monoclinic palladium(II) bromide in P21/c, No. 14, gap: HSE06, wavelength: 589, thickness: 500 / r²SCAN with independent particles and HSE06's gap / electronic contribution to the relative permittivity at the independent-particle level: 8.96
rhombohedral Hg3BO3 in R-3, No. 148 / r²SCAN with independent particles and HSE06's gap / electronic contribution to the relative permittivity at the independent-particle level: 5.75 / spread in the absorption edge across light polarizations: 0.02 eV / maximum theoretical power conversion efficiency (PCE) of a solar absorber layer 500 nm thick: 4.9 % / α(589 nm): 0.00 per μm
rhombohedral Cd2SrO3 in R3m, No. 160 / r²SCAN with independent particles and r²SCAN's gap / electronic contribution to the relative permittivity at the independent-particle level: 4.82 / spread in the absorption edge across light polarizations: 0.11 eV
monoclinic Sr2O2F2 in C2/m, No. 12 / an independent-particle absorption spectrum (r²SCAN, shifted to HSE06's gap) / electronic contribution to the relative permittivity at the independent-particle level: 2.58 / Abbe number (ν_d): 66.4 / spread in the absorption edge across light polarizations: 0.22 eV / calculated optical absorption edge minus bandgap: 0.17 eV
orthorhombic potassium trithiostannate in Cmc21, No. 36, gap: HSE06, wavelength: 589, thickness: 500 / r²SCAN+rVV10 with independent particles and HSE06's gap / electronic contribution to the relative permittivity at the independent-particle level: 4.25
g-carbon nitride in P-6m2, No. 187 / r²SCAN+rVV10 with independent particles and HSE06's gap / electronic contribution to the relative permittivity at the independent-particle level: 4.48 / Abbe number (ν_d): 20.6 / spread in the absorption edge across light polarizations: 1.27 eV / maximum theoretical power conversion efficiency (PCE) of a solar absorber layer 500 nm thick: 2.9 % / α(589 nm): 0.00 per μm
orthorhombic indium monofluoride in Pbcm, No. 57 / r²SCAN with independent particles and HSE06's gap / electronic contribution to the relative permittivity at the independent-particle level: 6.77 / spread in the absorption edge across light polarizations: 0.14 eV / maximum theoretical power conversion efficiency (PCE) of a solar absorber layer 500 nm thick: 6.7 % / α(589 nm): 0.13 per μm
rhombohedral KSbP2O8 in R-3, No. 148 / r²SCAN with independent particles and HSE06's gap / electronic contribution to the relative permittivity at the independent-particle level: 2.63 / Abbe number (ν_d): 54.3 / spread in the absorption edge across light polarizations: 0.16 eV / α(589 nm): 0.00 per μm
orthorhombic InSrCl3 in Cmc21, No. 36 / r²SCAN+rVV10 with independent particles and HSE06's gap / electronic contribution to the relative permittivity at the independent-particle level: 3.55 / Abbe number (ν_d): 20.9 / spread in the absorption edge across light polarizations: 0.54 eV / maximum theoretical power conversion efficiency (PCE) of a solar absorber layer 500 nm thick: 0.0 % / α(589 nm): 0.00 per μm
LaAgCdP2 in P3m1, gap: HSE06, wavelength: 589, thickness: 500 / r²SCAN+rVV10 with independent particles and HSE06's gap / electronic contribution to the relative permittivity at the independent-particle level: 12.76
rhombohedral Sb2TeSe2 in R3m, No. 160 / r²SCAN with independent particles and optB86b-vdW's gap / electronic contribution to the relative permittivity at the independent-particle level: 35.06 / spread in the absorption edge across light polarizations: 0.12 eV
monoclinic AsTeI in C2/m, No. 12 / r²SCAN+rVV10 with independent particles and HSE06's gap / electronic contribution to the relative permittivity at the independent-particle level: 13.47 / spread in the absorption edge across light polarizations: 0.14 eV / α(589 nm): 27.53 per μm
tetragonal Au2PdCl4 in I4/m, No. 87 / r²SCAN+rVV10 with independent particles and HSE06's gap / electronic contribution to the relative permittivity at the independent-particle level: 5.06 / spread in the absorption edge across light polarizations: 0.08 eV / maximum theoretical power conversion efficiency (PCE) of a solar absorber layer 500 nm thick: 20.5 % / α(589 nm): 3.96 per μm
orthorhombic TaCuRb2S4 in Fddd, No. 70 / r²SCAN with independent particles and HSE06's gap / electronic contribution to the relative permittivity at the independent-particle level: 4.40 / Abbe number (ν_d): 12.3 / spread in the absorption edge across light polarizations: 0.22 eV / maximum theoretical power conversion efficiency (PCE) of a solar absorber layer 500 nm thick: 1.9 % / α(589 nm): 0.00 per μm
gallium antimonide / r²SCAN+rVV10 with independent particles and G0W0's gap / electronic contribution to the relative permittivity at the independent-particle level: 13.52 / spread in the absorption edge across light polarizations: 0.00 eV / maximum theoretical power conversion efficiency (PCE) of a solar absorber layer 500 nm thick: 27.5 % / α(1064 nm): 1.61 per μm; vs lab value: electronic permittivity 14.5 (single crystal, low-frequency limit of interband (electronic) response)
BaSbClF6 in R3m / an independent-particle absorption spectrum (r²SCAN, shifted to HSE06's gap) / electronic contribution to the relative permittivity at the independent-particle level: 2.26 / Abbe number (ν_d): 52.2 / spread in the absorption edge across light polarizations: 0.60 eV / calculated optical absorption edge minus bandgap: 0.22 eV
orthorhombic ScHg4F5 in Cmmm, No. 65 / an independent-particle absorption spectrum (r²SCAN, shifted to HSE06's gap) / electronic contribution to the relative permittivity at the independent-particle level: 6.09 / calculated optical absorption edge minus bandgap: 1.36 eV
tetragonal AuKSe2 in P4/mbm, No. 127 / r²SCAN+rVV10 with independent particles and r²SCAN+rVV10's gap / electronic contribution to the relative permittivity at the independent-particle level: 9.06 / spread in the absorption edge across light polarizations: 0.01 eV
trigonal GeSiHI in P3m1, No. 156 / r²SCAN with independent particles and r²SCAN's gap / electronic contribution to the relative permittivity at the independent-particle level: 6.92 / spread in the absorption edge across light polarizations: 1.77 eV
K4ZnPF3 in P63/mmc / r²SCAN+rVV10 with independent particles and HSE06's gap / electronic contribution to the relative permittivity at the independent-particle level: 3.56 / spread in the absorption edge across light polarizations: 2.58 eV / maximum theoretical power conversion efficiency (PCE) of a solar absorber layer 500 nm thick: 13.2 % / α(589 nm): 0.33 per μm
BaSrCu4O4 in I-4m2 / r²SCAN with independent particles and HSE06's gap / electronic contribution to the relative permittivity at the independent-particle level: 4.98 / Abbe number (ν_d): 11.7 / spread in the absorption edge across light polarizations: 0.23 eV / maximum theoretical power conversion efficiency (PCE) of a solar absorber layer 500 nm thick: 4.0 % / α(589 nm): 0.00 per μm
rhombohedral BeK4P2 in R-3m, No. 166 / r²SCAN+rVV10 with independent particles and r²SCAN+rVV10's gap / electronic contribution to the relative permittivity at the independent-particle level: 4.76 / spread in the absorption edge across light polarizations: 0.10 eV
monoclinic Zn2Na2Rb4O5 in C2/m, No. 12 / r²SCAN+rVV10 with independent particles and HSE06's gap / electronic contribution to the relative permittivity at the independent-particle level: 3.06 / Abbe number (ν_d): 15.6 / spread in the absorption edge across light polarizations: 0.76 eV / maximum theoretical power conversion efficiency (PCE) of a solar absorber layer 500 nm thick: 4.1 % / α(589 nm): 0.00 per μm
orthorhombic cadmium diarsenide in Pna21, No. 33 / r²SCAN+D4 with independent particles and r²SCAN+D4's gap / electronic contribution to the relative permittivity at the independent-particle level: 10.97 / spread in the absorption edge across light polarizations: 0.32 eV; vs lab value: CdAs2 (I4122): electronic permittivity 10 (high-frequency reflectivity)
cubic NiRb2Cl6 in Fm-3m, No. 225 / r²SCAN+rVV10 with independent particles and r²SCAN+rVV10's gap / electronic contribution to the relative permittivity at the independent-particle level: 5.53 / spread in the absorption edge across light polarizations: 0.00 eV
trigonal AlGa3Se4 in P3m1, No. 156 / r²SCAN with independent particles and rev-vdW-DF2's gap / electronic contribution to the relative permittivity at the independent-particle level: 8.43 / spread in the absorption edge across light polarizations: 1.09 eV
orthorhombic Au2NaKH6 in Cmme, No. 67 / an independent-particle absorption spectrum (r²SCAN, shifted to HSE06's gap) / electronic contribution to the relative permittivity at the independent-particle level: 8.09 / long-wavelength birefringence in the independent-particle approximation: 0.762 / independent-particle refractive index in the long-wavelength limit: 2.84 / spread in the absorption edge across light polarizations: 0.67 eV / calculated optical absorption edge minus bandgap: 0.08 eV
tetragonal SrAgTeF in P4/nmm, No. 129 / r²SCAN+rVV10 with independent particles and HSE06's gap / electronic contribution to the relative permittivity at the independent-particle level: 6.05 / spread in the absorption edge across light polarizations: 1.10 eV / maximum theoretical power conversion efficiency (PCE) of a solar absorber layer 500 nm thick: 14.8 % / α(589 nm): 0.00 per μm
orthorhombic InSrPO4 in Pnma, No. 62 / r²SCAN+rVV10 with independent particles and HSE06's gap / electronic contribution to the relative permittivity at the independent-particle level: 3.95 / Abbe number (ν_d): 17.1 / spread in the absorption edge across light polarizations: 0.15 eV / α(589 nm): 0.00 per μm
trigonal MoMgBa2N4 in P3121, No. 152 / r²SCAN with independent particles and HSE06's gap / electronic contribution to the relative permittivity at the independent-particle level: 5.45 / Abbe number (ν_d): 14.4 / spread in the absorption edge across light polarizations: 0.12 eV / α(589 nm): 0.00 per μm
trigonal SnGaBaH in P3m1, No. 156 / r²SCAN with independent particles and r²SCAN's gap / electronic contribution to the relative permittivity at the independent-particle level: 15.69 / spread in the absorption edge across light polarizations: 0.72 eV
K3AuPo2 in R-3c, gap: own, wavelength: 589, thickness: 500 / r²SCAN+rVV10 with independent particles and r²SCAN+rVV10's gap / electronic contribution to the relative permittivity at the independent-particle level: 5.40